DFT results

- Y₃Rh₂AuIn₃ in P31m, neutral rhodium monovacancy, 27-atom supercell: DFT-HSE06 average DOS within approximately ±0.4 eV of the Fermi level 0.527 states/eV per atom
- MgCu₂SnSe₄ in P-42m: DFT-PBEsol (remark: doubtful: the average over energy may be far from the value at the Fermi level itself, and can even change the other way) average DOS within approximately ±0.4 eV of the Fermi level 0.213 states/eV per atom
- Ti₃W₂Rh in P4/mmm: DFT (LDA) average DOS within approximately ±0.4 eV of the Fermi level 0.988 states/eV per atom
- La₂Cr₂CSi₂ in I4/mmm: DFT-r2SCAN average DOS within approximately ±0.4 eV of the Fermi level 0.741 states/eV per atom
- Pd₅Ag₃ in Cmmm: DFT-HSE06 average DOS within approximately ±0.4 eV of the Fermi level 0.505 states/eV per atom, Hill shear modulus 44.17 GPa, E_Hill 119.5 GPa, ν (Hill average) 0.353, longitudinal wave speed cL in a polycrystal 4.168 km s⁻¹, polycrystalline transverse sound velocity 1.987 km s⁻¹
- NbW₂MoCo₈ in P3m1: vdW-DF2 average DOS within approximately ±0.4 eV of the Fermi level 1.512 states/eV per atom
- SrCaPtLi in Cm: DFT (LDA) average DOS within approximately ±0.4 eV of the Fermi level 0.557 states/eV per atom
- Ba₅In₂Sn in Fmmm, zinc substitutional on tin, 1/4 substitution: DFT-HSE06 average DOS within approximately ±0.4 eV of the Fermi level 0.876 states/eV per atom